Calculated properties

When F6Fr2GaNa [Fm-3m] is calculated with r2SCAN+D4+SOC, the calculated smallest direct gap is 6.162 eV.
We ran PBEsol on beta-AgAlO2 ([001] axis strained uniaxially by +1.5%) and found that its calculated smallest direct gap is 0.937 eV.
We ran r2SCAN on O8Pb2Ti3 [C2/m] (+1.5% biaxial strain parallel to (010)) and found that its calculated smallest direct gap is 2.220 eV.
When Na2Pt3Se4 [Fmmm] is calculated with HSE06, the calculated smallest direct gap is 1.454 eV.
We ran HSEsol on Ge5Sn [Imm2] (remark: doubtful) and found that its calculated smallest direct gap is 0.365 eV.
We ran HSE06 on CsLaO2 [R3m] and found that its calculated smallest direct gap is 4.411 eV.
We ran PBEsol on CsGeTlCl6 [P312] and found that its calculated smallest direct gap is 1.687 eV.
When RbNa2BiBr6 [R3] is calculated with PBEsol+D3(BJ), the calculated smallest direct gap is 3.607 eV.
We ran B3LYP on Al2BAs3 [I-4m2] (on the lattice of Al2BP3) and found that its calculated smallest direct gap is 2.237 eV.
When GaBP2 [P-4m2] is calculated with GW (G₀W₀@PBE), the calculated smallest direct gap is 1.440 eV.
We ran LDA on AsCdGaS [R3m] and found that its calculated smallest direct gap is 0.547 eV.
When Al2As2GaInSb2 [Pm] is calculated with HSE06, the calculated smallest direct gap is 0.697 eV.
When wurtzite MgTe is calculated with B1WC, the calculated smallest direct gap is 3.374 eV. As measured, it has a band gap of 3.49 eV (β, wurtzite, direct).
We ran HSE12s on O4VY [P2/c] and found that its calculated smallest direct gap is 4.103 eV. Measurements on O4VY (I41/amd) find an optical gap of 4.0 eV (absorption edge, approximate).
When Cs2AuBr [R-3m] is calculated with HSE06, the calculated smallest direct gap is 3.730 eV.
We ran TPSS on CdNaRbSe2 [I-4m2] (using the RbNaCdS2 cell parameters) and found that its calculated smallest direct gap is 1.319 eV.